First-principles data

hybrid DFT (HSE06) predicts that a Si dangling bond (backed by three C) with N in place of the Si near the interface of Al2O3 on 4H-SiC(0001) (0.9 Å into the 4H-SiC from interface 1, the Si face, (0001), of 4H-SiC against Al2O3) (remark: one site in one model) has a length of the shortest bond formed by the N atom, with C, charge state 0 of 1.565 angstrom.
transition-state theory with Eckart tunneling on PBE0-D3(BJ)//ωB97X-D3(BJ) predicts that the gas-phase protolysis Pt(CH3)2Cp(OH) + H2O → Pt(CH3)Cp(OH)2 + CH4 (remark: the same calculation in ωB97M-V missed its lab check on rates; part of the path wasn't followed, so the barrier may be higher) has a log10 k$_{HPL}$ at 100 °C (k in cm³/molecule/s) of -36.4, a log10 k$_{HPL}$ at 200 °C (k in cm³/molecule/s) of -31.7, a log10 k$_{HPL}$ at 300 °C (k in cm³/molecule/s) of -28.6 and a log10 k$_{HPL}$ at 400 °C (k in cm³/molecule/s) of -26.3.
LDA on PBEsol geometries gives Pd randomly substituted for Ta in Ta (Im-3m) (12.0 per 100 lattice sites) a N(E$_F$) of 0.94 states/(eV atom).
hybrid DFT (HSE06) predicts that a $\mathrm{V_{B}}$ center in h-BN (P6$_3$/mmc) (net spin 2 μB at charge -1 and 1 μB at charge -2) (remark: one vibration describes it poorly; such barriers missed their lab check, and real ones can be far lower) has a Marcus hole-capture barrier, q = -2 of 1.66 eV.
harmonic transition-state theory on RPBE//rev-vdW-DF2 predicts that the surface reaction MoBr$_4$_ads → MoBr$_3$_ads + Br_ads on Mo(110) with 3.6 × 10¹⁴ cm⁻² of preadsorbed C$_2$H$_5$ (1.12 nm² cell) (remark: the saddle has no imaginary mode on a rigid slab; an earlier saddle may be higher; may be too fast, as any rise to the separated fragments isn't counted; further bonds break past the saddle) has a log10(s$_r$) at 300 °C, with s$_r$ the reactive sticking coefficient without blocking by the layer of 0.0.
harmonic transition-state theory on rev-vdW-DF2 gives the reaction Al(CH3CH(CH2)CH3)3* → Al(CH3CH(CH2)CH3)2* + CH3CH(CH2)CH3* on Al/Sc-terminated Al3Sc(111) precovered with 2.5 CH3CH(CH2)CH3 per nm² (2.03 nm² cell) (remark: this method missed its lab check on clean surfaces' barriers; any barrier to entering the layer is left out; may be too fast, as any rise to the separated fragments isn't counted) a log10(s$_r$) at 300 °C, with s$_r$ the reactive sticking coefficient without blocking by the layer of -1.3.
PBEsol on rescaled r²SCAN geometries gives a freestanding 1.87 nm thick membrane with (110) surface orientation, made of OsSi (Pm-3m) (9 atomic layers, 300 K, current along [1-10]) (remark: not checked against measurements) a ballistic conductance per unit width of 12.0 G₀/nm, a Sharvin conductance per unit cross section G$_{Sh}$/A of 0.496 ×10¹⁵ S/m², a bulk-normalized ballistic conductance per area of 1.05 and a conductivity ratio σ/σ$_{bulk}$ assuming equal, constant relaxation times of 0.611.
binary-encounter-Bethe (BEB) theory on G0W0 levels//ωB97X-D3(BJ) predicts that gaseous MeOH (name: methanol) (remark: not checked against measurements) has a peak position of the electron-impact ionization cross section of 84 eV.
HSE06 ΔSCF gives an O atom (bonded to 1 Ga at 1.79 Å, 1 Zn at 1.95 Å and 1 In at 2.23 Å; 2.7 Å from the defect's centre; 5.0 Å into the amorphous InGaZnO4 from the interface) at an O vacancy (charge +2; 6.3 Å into the amorphous InGaZnO4 from the interface) in a stack of bilayer of a-HfO$_2$ on top of a-InGaZnO$_4$ (remark: atoms' shifts narrowly missed their lab check; one small model of the interface; includes a wider rearrangement of the stack; atoms move off their sites) an O 1s CLS vs. mean BE inside defect-free a-InGaZnO$_4$ of 0.09 eV.
LAK on r²SCAN geometries gives an O atom (bonded to 4 In; to 4 In and 1 Zn without the defect; 3.13 Å from the defect) at interstitial H (charge -1; as H on metal; nearest metals In at 1.8 Å, Zn at 2.2 Å, Zn at 2.5 Å, In at 2.7 Å and In at 3.0 Å) in amorphous In-Zn oxide (In:Zn = 2:1) (remark: such values missed their lab check; a learned potential made the glass; usually not the lowest form at this charge; includes a lasting rearrangement of the glass; the sign means little, as η is near 1) an oxygen-17 quadrupolar coupling C_Q of 1.55 MHz.
HSE06//r²SCAN+rVV10 predicts that reconstructed SrO-terminated tetragonal SrTiO$_3$(001) after hydroxylation, with bridging OH on two Sr and lattice OH, carrying 0.8 adsorbed HCl per nm² (1.21 nm² cell) (remark: a rebuilt layer, which a real surface needn't reach) has a valence band maximum of the slab's upper half relative to vacuum of -6.16 eV and an E$_{LUMO}$ − E$_{vac}$ for the upper half of the slab of -2.40 eV.
HSE06 on r²SCAN geometries gives a Zn atom (bonded to 5 O; 3.80 Å from the defect) at an O vacancy holding one H (charge -1; as H on metal; the missing O was bonded to 2 Ga and 1 Zn; nearest metals Ga at 1.8 Å, Ga at 1.8 Å, Zn at 2.4 Å, Zn at 3.0 Å and Zn at 3.3 Å) in amorphous Ga-Zn-O with Ga:Zn = 1:1 (remark: such values missed their lab check; a learned potential made the glass; metals trap two of the electrons) a ⁶⁷Zn NQCC (C_Q) of -32.0 MHz.
PBE0-D3(BJ)/SMD//B3LYP-D4 gives the aqueous cleavage of the Si-N bond of Si(OPO(OH)2)(OH)2-NHSiH3 (a cluster model of nitride in phosphoric acid) by H2F3⁻ (3 further explicit waters, etchant at 1 mol/L, associative path) (remark: this method missed its lab check; ωB97M-V's Si-N barriers are far below those from measured etch rates) a Gibbs free energy barrier at 25 °C (largest rise from the reactants or any preceding minimum) of 28.4 kJ mol⁻¹ and a decadic logarithm of the Eyring–Polanyi rate per bond in s⁻¹ at 25 °C with etchant at 1 mol dm⁻³ of 7.8.
LAK on r²SCAN geometries predicts that an In atom (bonded to 5 O at 2.07 to 2.17 Å) in amorphous multicomponent oxide with In, Ga and Zn cations in a mole ratio of 1:4:1 (defect-free, quenched sample 5) (remark: such values missed their lab check, which had only other elements; a learned potential made the glass) has a C_Q (e²qQ/h) of ¹¹⁵In of -200 MHz.
HSE06 on r²SCAN geometries predicts that an O atom (bonded to 2 In and 2 Zn; 2.73 Å from the defect) at interstitial H (charge +1; as a hydroxyl; nearest metals Zn at 2.4 Å, Zn at 2.5 Å, In at 2.6 Å, In at 2.7 Å and In at 2.7 Å) in amorphous In-Zn-O with In:Zn = 1:3 (remark: such values missed their lab check; a learned potential made the glass) has an oxygen-17 quadrupolar coupling C_Q of 2.05 MHz.
r²SCAN-D4//ωB97X-D3(BJ) predicts that an intermediate of the gas-phase ligand exchange WOF4 + Al(N(CH3)2)3 → WO(N(CH3)2)F3 + Al(N(CH3)2)2F (singlet, with both the old and the new bonds) (remark: not checked against measurements) has a ΔH(298 K) relative to separated reactants of -178.1 kJ mol⁻¹.
r²SCAN+rVV10 with PBEsol's Born charges and ε∞ predicts that anatase TiO2 with 1 Bi for Ti and 1 interstitial H in 16 formula units (lowest arrangement found, stress-free, space group Pm, the ideal anatase cell's axes a ≤ b, single domain at 0 K and fixed strain) (remark: this method missed its lab check) has a ⟨ε$_s$⟩ of 43.3, a static dielectric constant ε$_0$ in the a direction of 47.7, a static dielectric constant along b of 55.3 and a static dielectric constant along c of 26.9.
rev-vdW-DF2 with spin-orbit coupling gives a bilayer of α-In2Se3-type Al2Se3 (fourfold side up) on α-In2Se3-type Al2Se3 (fourfold side down) in AbBcA BcAaB stacking (sites lettered from the bottom, anions in capitals) (remark: not checked against measurements) a VBM at Γ relative to the vacuum level above of -4.818 eV, a contribution of layer 1 from the bottom to the valence band maximum of 50 %, a contribution of layer 2 from the bottom to the valence band maximum of 50 %, a M-valley conduction band edge E$_c$ relative to the vacuum level on the upper side of -3.287 eV, a CBM weight on layer 1 from the bottom of 50 % and a CBM weight on layer 2 from the bottom of 50 %.
DFT (r2SCAN) predicts that a Ga atom (bonded to 4 O; 2.70 Å from the defect) at an O vacancy (charge +2; the missing O was bonded to 1 Ga and 2 Zn; nearest metals Zn at 2.0 Å, Zn at 2.7 Å, Ga at 2.7 Å, Zn at 2.8 Å and Zn at 3.0 Å) in amorphous Ga-Zn-O with Ga:Zn = 1:5 (remark: such values missed their lab check; a learned potential made the glass; includes a lasting rearrangement of the glass) has a nuclear quadrupole coupling constant C_Q of ⁷¹Ga of 26.4 MHz and an asymmetry parameter η of the electric field gradient tensor of 0.47.
r²SCAN on HSE06 geometries predicts that a $\mathrm{Sc_{Si}}$ center in beta-Si$_3$N$_4$ (P6$_3$/m) (charge 0, spin 1/2, about Cs symmetry, nucleus: N with 3 Si at 1.71 to 1.74 Å, 2.74 Å from the atom with the most spin, mean of 2 alike) (remark: in a test radical the isotropic part was over 25% off the all-electron value) has a ¹⁴N Fermi contact hyperfine constant of 0.70 MHz and a ¹⁴N dipolar HFCC A$_{dip}$ (A∥ = A$_{iso}$ + 2A_dip) of 1.56 MHz.
r²SCAN+rVV10 predicts that the reaction O-H* + MgCp2 → O-Mg(C5H5)* + CpH (first ligand exchange) on wurtzite ZnO(10-10) surface, hydroxylated to 3.0 terminal OH nm⁻² and 3.0 bridging OH nm⁻², with 3.0 H$_2$O nm⁻² (1.34 nm² cell) (remark: other bonds change too) has a QTAIM (Bader) charge of the reacting H atom at the transition state of 0.46 e and a QTAIM (Bader) charge of the reacting Mg atom at the transition state of 1.74 e.
LAK on r²SCAN geometries predicts that an O atom (bonded to 2 In and 1 Zn at 1.93 to 2.11 Å) in amorphous multicomponent oxide with In, Ga and Zn cations in a mole ratio of 2:1:2 (defect-free, quenched sample 6) (remark: such values missed their lab check; a learned potential made the glass) has an oxygen-17 quadrupolar coupling C_Q of 5.57 MHz.
hybrid DFT (HSE06) gives a $\mathrm{Zr_{Al}}$-$\mathrm{Zr_{Al}}$ pair in α-Al$_2$O$_3$ (charge +1, spin 1/2, about D3 symmetry, nucleus: O with 4 Al at 1.84 to 1.97 Å, 4.32 Å from the atom with the most spin, mean of 6 alike) a smallest-magnitude principal value of the ¹⁷O hyperfine tensor of -0.74 MHz, a ¹⁷O principal hyperfine coupling constant (middle by magnitude) of -0.77 MHz, a ¹⁷O A-tensor eigenvalue of largest magnitude of -1.26 MHz and a core correction A$_{1c}$ to the ¹⁷O Fermi-contact hyperfine coupling of 0.06 MHz.
rev-vdW-DF2//r²SCAN+rVV10 predicts that the reaction O-H* + O-Y(C5H5)2* → (O)2Y(C5H5)* + CpH (later ligand exchange; following O-H* + YCp3 → O-Y(C5H5)2* + CpH; the grafted Y is bonded to one O and one OH of the surface) on hydroxylated bixbyite Y$_2$O$_3$(111) with 3.1×10¹⁴ cm⁻² bridging OH groups (1.94 nm² cell) (remark: r2SCAN+rVV10 missed its lab check on barriers) has an energy barrier of 1.63 eV and an E$_a$,rev (from adsorbed products) of 0.14 eV.